Computed values

monoclinic SrHClF₂ [P2₁/m]
functional: r2SCAN + SOC
valence-band spin splitting: 0.00 meV
valence-band spin-splitting constant: 0.00 eV Å
conduction-band spin splitting Δ_c: 0.00 meV
spin-splitting parameter α of the conduction band: 0.00 eV Å

Tl2ScF5 [C2/c]
functional: r2SCAN + SOC
valence-band spin splitting: 0.00 meV
valence-band spin-splitting constant: 0.00 eV Å
conduction-band spin splitting Δ_c: 0.00 meV
spin-splitting parameter α of the conduction band: 0.00 eV Å

monoclinic Pb₃GeBr₆Cl₂ [C2/m]
functional: r2SCAN + SOC
valence-band spin splitting: 0.00 meV
valence-band spin-splitting constant: 0.00 eV Å
conduction-band spin splitting Δ_c: 0.00 meV
spin-splitting parameter α of the conduction band: 0.00 eV Å

triclinic BaZrH₂Cl₈ [P-1]
functional: r2SCAN + SOC
valence-band spin splitting: 0.00 meV
valence-band spin-splitting constant: 0.00 eV Å
conduction-band spin splitting Δ_c: 0.00 meV
spin-splitting parameter α of the conduction band: 0.00 eV Å

monoclinic C₇H₁₂AlBCl₆N₂ [P2₁]
functional: r2SCAN + SOC
valence-band spin splitting: 3 meV
conduction-band spin splitting Δ_c: 0.00 meV

orthorhombic TiO₂ [Pnma]
functional: r2SCAN + SOC
valence-band spin splitting: 0.00 meV
valence-band spin-splitting constant: 0.00 eV Å
conduction-band spin splitting Δ_c: 0.00 meV
spin-splitting parameter α of the conduction band: 0.00 eV Å

monoclinic RaSi(PO₄)₂ [C2/m]
functional: r2SCAN + SOC
valence-band spin splitting: 0.00 meV
valence-band spin-splitting constant: 0.00 eV Å
conduction-band spin splitting Δ_c: 0.00 meV
spin-splitting parameter α of the conduction band: 0.00 eV Å

triclinic C₁₈H₁₂CuKN₂O₂ [P-1]
functional: r2SCAN + SOC
valence-band spin splitting: 0.00 meV
valence-band spin-splitting constant: 0.00 eV Å
conduction-band spin splitting Δ_c: 0.00 meV
spin-splitting parameter α of the conduction band: 0.00 eV Å

monoclinic NaSbO₂ [C2/c]
functional: r2SCAN + SOC
valence-band spin splitting: 0.00 meV
valence-band spin-splitting constant: 0.00 eV Å
conduction-band spin splitting Δ_c: 0.00 meV
spin-splitting parameter α of the conduction band: 0.00 eV Å

orthorhombic TeF₄ [P2₁2₁2₁]
functional: r2SCAN + SOC
valence-band spin splitting: 10 meV
conduction-band spin splitting Δ_c: 48 meV
spin-splitting parameter α of the conduction band: 0.25 eV Å

hexagonal Na₃Ba₂B₆O₁₂F [P6₃/m]
functional: r2SCAN + SOC
valence-band spin splitting: 0.00 meV
valence-band spin-splitting constant: 0.00 eV Å
conduction-band spin splitting Δ_c: 0.00 meV
spin-splitting parameter α of the conduction band: 0.00 eV Å

orthorhombic Ra₂SrCl₆ [Immm]
functional: r2SCAN + SOC
valence-band spin splitting: 0.00 meV
valence-band spin-splitting constant: 0.00 eV Å
conduction-band spin splitting Δ_c: 0.00 meV
spin-splitting parameter α of the conduction band: 0.00 eV Å